First-principles data

Task: estimate the r2SCAN + T-matrix and Boltzmann transport result for In_C in 3C-silicon carbide in F-43m (charge state +2, 3 unpaired electrons, free-carrier scattering neglected, defect concentration 1 × 10²⁰ cm⁻³) (remark: this method missed its lab check on dopants that give free carriers; the defect's scattering is probably a little low; leaves out scattering by the defect's spin or reorientation).
Answer: avg. phonon-defect relaxation rate 1/τ_def (f = 2 THz) 3.3 ns⁻¹, avg. phonon-defect relaxation rate 1/τ_def (f = 3 THz) 880 ns⁻¹, avg. phonon-defect relaxation rate 1/τ_def (f = 4 THz) 45 ns⁻¹, avg. phonon-defect relaxation rate 1/τ_def (f = 6 THz) 44 ns⁻¹, avg. phonon-defect relaxation rate 1/τ_def (f = 8 THz) 150 ns⁻¹ and avg. phonon-defect relaxation rate 1/τ_def (f = 12 THz) 140 ns⁻¹

Q: What does transition-state theory on ωB97M-V//r2SCAN+rVV10 give for the reaction PH3 → PH2* + H* (with the H going to the surface's O, opening one of the surface's Si-O bonds) on methylated amorphous SiO2 with 2.8 Si-CH3/nm² and 1.4 OH/nm² (model of SiOCH) (surface cell area 1.45 nm², p = 10 Pa) (remark: r2SCAN+rVV10 missed its lab check on sticking probabilities; a lower path may exist; one patch of a glass that a learned potential made; the slab may have a lower form; with estimated vibrations)?
A: The base-10 logarithm of the unimolecular rate constant from the adsorbed state in s⁻¹ at 250 °C is -17.1.

Task: estimate the DFT-HSE06 result for Ru_i in gallium antimonide (remark: a lower state may be missing; this method missed its lab check).
Answer: only stable charge state 0.00 e

Task: estimate the transition-state theory on PBEsol with r2SCAN+rVV10's prefactor result for a single Al adatom on Al(110) (remark: the same calculation in r2SCAN+rVV10 missed its lab check on barriers).
Answer: site-to-site jump frequency per path along the easiest direction at 25 °C 1800 s⁻¹, site-to-site jump frequency per path along the easiest direction at 100 °C 140000 s⁻¹, site-to-site jump frequency per path along the easiest direction at 250 °C 2e+07 s⁻¹ and site-to-site jump frequency per path along the easiest direction at 400 °C 3.1e+08 s⁻¹

Task: estimate the r2SCAN+rVV10 result for a single Ru adatom on Cu(111) with Pt in a quarter of its top layer (remark: the added element's arrangement is assumed).
Answer: adatom–Cu bond length (shortest) at the most stable site 2.47 angstrom, adatom height at the lowest-energy site, relative to the outermost atom of the clean surface 1.94 angstrom, QTAIM (Bader) charge at the minimum-energy site 0.26 e and magnitude of the Hirshfeld atomic spin population N↑ − N↓ of the adatom at the minimum-energy site 2.77 μB

Task: estimate the DFT-HSE06 result for C_F in rutile magnesium fluoride (remark: a charge may not be stable).
Answer: ZPL energy for electron capture by the +1 charge state 5.04 eV, relaxation energy for electron capture in charge state +1 5.32 eV, ⟨ħω⟩ (e⁻ capture, initial q = +1) 20 meV, lower limit of the Huang-Rhys parameter for electron capture at q = +1 260.8 and classical barrier for nonradiative electron capture in the +1 charge state 0.00 eV

Task: estimate the DD-RSH-CAM result for Co on Mo's site in 3R-MoS2 in R3m (remark: this method missed its lab check).
Answer: maximum stable charge state 0.00 e and lowest value of q among the stable charge states -2 e

Task: estimate the ωB97M-V//ωB97X-D3(BJ) result for the gas-phase ion-pair formation e⁻ + TaCl4(NEtMe) → TaCl4⁻ + NEtMe⁺ (rearranged) + e⁻ (remark: not checked against measurements; a ground state's spin is unsure).
Answer: E_th (thermochemical, 0 K) 6.43 eV